Computed values

## pristine (0001) facet of α-phase Al2O3, surface Al atom (bonded to 3 O, and to N of the adsorbate; 0.3 Å above the adsorbate-free surface's top heavy atom; one of 2 alike) beside intact adsorbed Ta(NtBu)(NEt2)3, coverage 0.73 × 10¹⁴ cm⁻²
r2SCAN ΔSCF on r2SCAN+rVV10 geometries results
remark: its lab check passed, but had no case like this; partly dissociated, with a bond stretched by over 18%
ΔBE(Al 2p3/2) vs. the substrate peak: -1.04 eV
Al 2p3/2 initial-state shift vs. the substrate line: -1.13 eV
Al 2p3/2 final-state shift vs. the substrate line: 0.09 eV

## AlN(0001), with three F for every four top Al atoms, surface Al atom (bonded to 3 N and F; 1.8 Å below the adsorbate-free surface's top heavy atom; one of 3 alike) beside reacted SiMe3Cl (split into C3H9Si (on F) and Cl (on Al)), coverage 1.00 per nm²
r2SCAN ΔSCF on r2SCAN+rVV10 geometries results
remark: its lab check passed, but had no case like this; the slab has an unscreened polarization field; the slab's own field lowers the top's lines by roughly 0.55 eV against the substrate's; other products may be lower
ΔBE(Al 2p3/2) vs. the substrate peak: 0.93 eV
Al 2p3/2 initial-state shift vs. the substrate line: 0.66 eV